According to SevenNet-l3i5 (machine-learned potential), InGaBi₂ (P4₂/nmc) has a G_Hill of 3.14 GPa, an aggregate Young's modulus Y (VRH) of 9.07 GPa, an elastic stiffness coefficient c11 of 34.64 GPa, an elastic stiffness coefficient c12 of 24.03 GPa, an elastic stiffness coefficient c13 of 24.80 GPa and an elastic stiffness coefficient c33 of 33.17 GPa.
At the SevenNet-0 (machine-learned potential) level, AlIn₃BP₅ (Cm) shows a G_Hill of 26.01 GPa, an aggregate Young's modulus Y (VRH) of 69.56 GPa, a Γ-point frequency of the computational cell's topmost phonon branch of 567.7 1/cm, a ν_H of 0.337, an empirically estimated Vickers hardness of 3.928 GPa and a longitudinal sound velocity v_l (polycrystalline) of 5.056 km s⁻¹.
According to DFT-PBE, Cd₆TeS₃Se₂ (Cm) has a G_Hill of 15.27 GPa, an aggregate Young's modulus Y (VRH) of 41.26 GPa, a Γ-point frequency of the computational cell's topmost phonon branch of 263.0 1/cm, an energy relative to the composition-weighted average of Cd₃S₂Se and Cd₃Te₂Se in their Cm forms of 10.62 meV/atom, a ν_H of 0.351 and a longitudinal sound velocity v_l (polycrystalline) of 3.623 km s⁻¹.
At the PET-MAD-S 1.6 (machine-learned potential) level, Mo₂Si₃C₅ (Imm2) shows a G_Hill of 80.34 GPa, an aggregate Young's modulus Y (VRH) of 212.2 GPa, a Γ-point frequency of the computational cell's topmost phonon branch of 771.5 1/cm, a ν_H of 0.320, a longitudinal sound velocity v_l (polycrystalline) of 7.859 km s⁻¹ and a transverse elastic wave velocity in the polycrystal of 4.040 km s⁻¹.